DFT results

Formula & Symmetry & Method & Result \\
\hline
Mg3In2Se6 & R3 & DFT (r2SCAN) & elastic constant C33 64.40 GPa; elastic constant C44 14.64 GPa; highest zone-centre vibration of the computed cell 329.5 cm⁻¹; Poisson's ratio (Hill average) 0.296; longitudinal speed of sound in a polycrystal 3.574 km/s; transverse speed of sound in a polycrystal 1.923 km/s \\
MgTe$_{3}$Zn$_{2}$ & P$\bar{3}$m1, #164 & DFT-PBEsol & elastic constant C33 88.71 GPa; elastic constant C44 29.45 GPa; Poisson's ratio (Hill average) 0.317; longitudinal speed of sound in a polycrystal 3.812 km/s; transverse speed of sound in a polycrystal 1.972 km/s; elastic Debye temperature 228.5 K \\
In$_{2}$La$_{3}$Zn & P4/mmm, #123 & hybrid DFT (HSE06) & elastic constant C33 69.09 GPa; elastic constant C44 42.52 GPa; Poisson's ratio (Hill average) 0.254; longitudinal speed of sound in a polycrystal 3.623 km/s; transverse speed of sound in a polycrystal 2.080 km/s; elastic Debye temperature 222.2 K \\
MoPd8 & I4/mmm & DFT-PBEsol & elastic constant C33 284.1 GPa; elastic constant C44 110.8 GPa; Poisson's ratio (Hill average) 0.339; longitudinal speed of sound in a polycrystal 5.185 km/s; transverse speed of sound in a polycrystal 2.562 km/s; elastic Debye temperature 350.9 K \\
La$_{2}$MgNTl & P4/mmm, #123 & DFT (r2SCAN) & elastic constant C33 98.28 GPa; elastic constant C44 61.76 GPa; Poisson's ratio (Hill average) 0.241; longitudinal speed of sound in a polycrystal 4.297 km/s; transverse speed of sound in a polycrystal 2.510 km/s; elastic Debye temperature 287.7 K \\
AlC$_{2}$Hf$_{4}$Ti & P$\bar{6}$m2, #187 & DFT-PBEsol & elastic constant C33 262.3 GPa; elastic constant C44 91.42 GPa; Poisson's ratio (Hill average) 0.220; longitudinal speed of sound in a polycrystal 5.106 km/s; transverse speed of sound in a polycrystal 3.060 km/s; elastic Debye temperature 397.5 K \\
AlCuGa & P4/nmm, #129 & DFT-PBEsol & elastic constant C33 165.5 GPa; elastic constant C44 56.75 GPa; Drude plasma energy (mean over directions) 7.893 eV; Drude plasma energy (in the basal plane) 8.040 eV; Drude plasma energy (along c) 7.590 eV; resistivity times mean free path, ρλ (mean over directions) 9.278 10⁻¹⁶ Ω m² \\
Mo$_{2}$N$_{3}$Ta & R32, #155 & DFT-PBEsol & elastic constant C33 781.0 GPa; elastic constant C44 164.4 GPa; Drude plasma energy (mean over directions) 5.998 eV; Drude plasma energy (in the basal plane) 5.680 eV; Drude plasma energy (along c) 6.589 eV; resistivity times mean free path, ρλ (mean over directions) 7.332 10⁻¹⁶ Ω m² \\
CaPtZn$_{2}$ & P4/mmm, #123 & hybrid DFT (HSE06) & elastic constant C33 99.79 GPa; elastic constant C44 26.26 GPa; Poisson's ratio (Hill average) 0.333; longitudinal speed of sound in a polycrystal 3.591 km/s; transverse speed of sound in a polycrystal 1.797 km/s; elastic Debye temperature 227.0 K \\
Hf$_{3}$Pt$_{2}$ & P$\bar{3}$m1, #164 & DFT-PBEsol & elastic constant C33 148.9 GPa; elastic constant C44 23.66 GPa; Poisson's ratio (Hill average) 0.420; longitudinal speed of sound in a polycrystal 3.433 km/s; transverse speed of sound in a polycrystal 1.276 km/s; elastic Debye temperature 157.6 K \\
BaSrAg2Sb2 & P-3m1 & DFT (r2SCAN) & elastic constant C33 56.77 GPa; elastic constant C44 26.04 GPa; Poisson's ratio (Hill average) 0.232; longitudinal speed of sound in a polycrystal 3.680 km/s; transverse speed of sound in a polycrystal 2.174 km/s; elastic Debye temperature 230.4 K \\
HfInZr & P6$_{3}$/mmc, #194 & DFT-PBEsol & elastic constant C33 205.9 GPa; elastic constant C44 49.71 GPa; highest zone-centre vibration of the computed cell 172.1 cm⁻¹; energy of mixing from Zr2In and Hf2In in the P63/mmc structure 2.983 meV/atom; Poisson's ratio (Hill average) 0.299; longitudinal speed of sound in a polycrystal 4.264 km/s \\
AlGa$_{2}$InSb$_{4}$ & I$\bar{4}$, #82 & DFT-PBEsol & elastic constant C33 74.56 GPa; elastic constant C44 35.32 GPa; Poisson's ratio (Hill average) 0.266; Vickers hardness (empirical estimate) 4.177 GPa; longitudinal speed of sound in a polycrystal 4.046 km/s; transverse speed of sound in a polycrystal 2.285 km/s \\
Ta2HfMoP4 & P3m1 & DFT-PBEsol & elastic constant C33 412.3 GPa; elastic constant C44 191.6 GPa; Poisson's ratio (Hill average) 0.238; longitudinal speed of sound in a polycrystal 6.030 km/s; transverse speed of sound in a polycrystal 3.534 km/s; elastic Debye temperature 467.0 K \\
GeMg$_{2}$Rh$_{4}$Zr & P4/mmm, #123 & DFT-PBEsol & elastic constant C33 220.4 GPa; elastic constant C44 78.38 GPa; Poisson's ratio (Hill average) 0.325; longitudinal speed of sound in a polycrystal 5.497 km/s; transverse speed of sound in a polycrystal 2.799 km/s; elastic Debye temperature 380.6 K \\
HfV3P2 & I4mm & DFT-PBEsol & elastic constant C33 366.1 GPa; elastic constant C44 97.20 GPa; Poisson's ratio (Hill average) 0.352 \\